Computed values

compound	symmetry	method	remark	net spin moment [μB/atom]
MgZnO2	I41/amd	HSE06	-	0.0
Rb$_{3}$As$_{2}$Cl$_{9}$	P$\bar{3}$m1, trigonal	r²SCAN+rVV10	-	0.0
Cs$_{2}$CaGeBr$_{6}$	P6$_{3}$mc, hexagonal	r²SCAN+rVV10	-	0.0
KSnBr3	P21/m	r²SCAN+rVV10	-	0.0
cesium silver titanium sulfide (Cs$_{2}$Ag$_{2}$TiS$_{4}$)	P4$_{2}$/mcm, tetragonal	r²SCAN+rVV10	-	0.0
La2Cd3Sn3O12	P-1	r²SCAN	-	0.0
NdRu2Ir2B4	P4_2, #77	r²SCAN+rVV10	4f moments left out	0.0
rock salt holmium bismuthide	-	r²SCAN	4f moments left out	0.0